First-principles data

According to r2SCAN meta-GGA, cadmium zinc fluoride (CdZn2F6) [P42/mnm] has a B0 of 105 GPa.
According to r2SCAN meta-GGA, Pd2SbAs2P [P2/c] has a B0 of 82 GPa.
At the r2SCAN meta-GGA level, strontium hafnium oxide (SrHf15O31) [P1] shows a B0 of 199 GPa.
According to DFT (PBEsol), La5ON4 [I4/m] has a B0 of 136 GPa.
According to r2SCAN meta-GGA, holmium rhodium phosphide (HoRh2P2) [P-3m1] has a B0 of 154 GPa.
According to r2SCAN meta-GGA, intermetallic CaPt [P63/mmc] has a B0 of 72 GPa.
According to r2SCAN meta-GGA, Mo3AlB8 [P6/mmm] has a B0 of 290 GPa.
At the r2SCAN meta-GGA level, Pd13Be11Ga2 [Cmmm] shows a B0 of 176 GPa.